Computed values

one arsenic atom replacing a host atom 5.2 Å beneath the (100) face of ferromagnetic nickel
functional: RPBE on rescaled rev-vdW-DF2 geometries
remark: the same calculation in rev-vdW-DF2 missed its lab check on pure metals
substitution energy of As for Ni (As referenced to gas-phase AsH<sub>3</sub> minus 3/2 H<sub>2</sub>, Ni to ferromagnetic bulk Ni): -0.80 eV

α-alumina [R-3c], Ni<sub>Al</sub> center, charge 0, spin 1/2, about C1 symmetry, nucleus: O with 3 Al at 1.84 to 1.96 Å and 1 Ni at 2.01 Å, 2.01 Å from the atom with the most spin
functional: hybrid DFT (HSE06)
integrated p spin density inside the atomic PAW sphere: 0.056 electrons

clean NiSi(010) (Pnma setting, b the shortest axis), surface Si atom (bonded to 4 Ni and Si, and to N of the adsorbate; 0.1 Å above the adsorbate-free surface's top heavy atom; one of 3 alike) beside reacted Sn(NMe2)4 (split into C6H18N3Sn (on Ni and Si) and C2H6N (on Si)), adsorbate coverage of 0.44 per nm²
functional: PBEsol ΔSCF on r2SCAN+rVV10 geometries
remark: its lab check passed, but had no case like this; the thin slab distorts; the surface is metastable, as it has a lower form; other products may be lower
Si 2p3/2 binding energy (referenced to the Fermi level, calibrated to one measured line): 99.88 eV
ΔBE(Si 2p3/2) vs. the substrate peak: 0.12 eV

Al(C<sub>2</sub>H<sub>5</sub>)<sub>2</sub>Cl(a) → Al(C<sub>2</sub>H<sub>5</sub>)Cl(a) + C<sub>2</sub>H<sub>5</sub>(a) at the Al-terminated Ni<sub>2</sub>Al<sub>3</sub>(10-11) surface
functional: RPBE//rev-vdW-DF2
remark: this method puts whole depositions too far uphill
energy of reaction with all species adsorbed separately: -0.41 eV

Ni segregated to the coincidence interface between Cu(001) and TiN(001), solute substitution for Cu at a distance of 3.0 Å from the interface plane, one solute per 0.83 nm², 13:9 surface-cell coincidence, 33.7° rotation, strain on TiN 1.5% and 1.5%
functional: DFT (r2SCAN)
remark: not checked against measurements; an idealized interface, with no sites tried inside the TiN
segregation energy from substitutional solution in bulk copper (negative when the solute is bound): 0.07 eV

hydrogen interstitial defect in amorphous In-Sn-Zn oxide of metal composition In:Sn:Zn = 1:1:1, q = -1, H–In = 1.74 Å, H–Zn = 2.22 Å, nearest O at 2.39 Å from H
functional: DFT (r2SCAN)
remark: a learned potential made the glass; this method's wavenumbers just missed their lab check
maximum harmonic vibrational wavenumber of H: 1745 cm^-1
Bader net charge on hydrogen: -0.39 e

antiferrodistortive strontium titanate, Re<sub>Ti</sub> center, charge +2, spin 1/2, about C1 symmetry, nucleus: O with 1 Re at 1.85 Å, 1 Ti at 2.16 Å and 2 Sr at 2.71 to 2.75 Å, 1.85 Å from the atom with the most spin
functional: r2SCAN on HSE06 geometries
remark: some of the distortion may be the host's own
e²qQ/h for ¹⁷O: -0.82 MHz
site spin magnetisation (Voronoi-cell integration): -0.015 electrons

As on Ga's site in free-standing monolayer GaSe
functional: dielectric-dependent range-separated hybrid r2SCAN
remark: an unsure charge correction; such values missed their lab check
(-1/-2) thermodynamic transition level above the valence band edge: 3.23 eV
(-1/-2) thermodynamic transition level below the conduction band edge: 0.51 eV
Fermi-level position of the -1/-2 charge-state transition, with the vacuum level as zero: -3.56 eV

dissociation of adsorbed CH<sub>3</sub>OH into adsorbed CH<sub>3</sub>O and H on CH<sub>2</sub>CHCH<sub>2</sub>-precovered Ir(211) (1.8 CH<sub>2</sub>CHCH<sub>2</sub> per nm²), 1.09 nm² surface supercell
functional: r2SCAN+rVV10//rev-vdW-DF2
remark: the same calculation in rev-vdW-DF2 missed its lab check on clean surfaces' barriers; any barrier to entering the layer is left out
transition-state energy referenced to the vapour-phase reactant: -0.40 eV

*HfF<sub>4</sub> + *H → *HfF<sub>3</sub> + *HF over Si-terminated HfSi(210) (cell axes b < c < a)
functional: harmonic transition-state theory on optB88-vdW//rev-vdW-DF2
remark: the same calculation in rev-vdW-DF2 missed its lab check on barriers
log10(k<sub>f</sub>/s⁻¹) at 200 °C, per site at unit coverages: -10.0
log10(k<sub>f</sub>/s⁻¹) at 300 °C, per site at unit coverages: -5.7
log10(k<sub>f</sub>/s⁻¹) at 400 °C, per site at unit coverages: -2.6
log10 k<sub>b</sub> (s⁻¹ per site, unit coverages) at 300 °C: 10.0

the reaction CH3NH* → CH2NH* + H* on Mo/Si-terminated tetragonal MoSi2(110)
functional: rev-vdW-DF2
length of the breaking C-H bond in the transition state: 1.66 angstrom
absolute value of the transition-state imaginary frequency, frozen slab: 870 cm^-1
net QTAIM charge on the adsorbate in the transition state: -0.80 e
ZPE correction to E<sub>a</sub>,fwd: -0.16 eV

4H-silicon carbide, Sc<sub>Si</sub>-H<sub>i</sub> associate, 4H polytype, charge 0, on the Si site with 4 C at 1.88 to 1.89 Å, atom: C with 1 H at 1.08 Å, 3 Si at 1.90 to 1.91 Å and 1 Sc at 2.16 Å, 1.1 Å from the defect
functional: DFT (r2SCAN)
ground-state Bader charge of C: -2.19 e
Δq<sub>Bader</sub>(C) relative to the pristine bulk: 0.54 e